Simulation summary

With PBEsol, we obtain for FeCoNi2 (space group Pmmm) (-2% biaxial strain in the (001) plane) a density of states within about 0.2 eV of the Fermi level of 0.868 states/eV per atom, a mean Fermi velocity of 2.750 10⁵ m/s, a spin polarisation near the Fermi level of -64.47 %, a largest spin moment on one atom of 2.580 μB, an energy relative to the unstrained cell of 13.88 meV/atom and a mean in-plane stress, positive in tension of -10.38 GPa. Calculations on silicon(IV) selenide (space group No. 5) (-1% biaxial strain in the (001) plane) with HSE06@PBE yield a calculated smallest direct gap of 2.593 eV.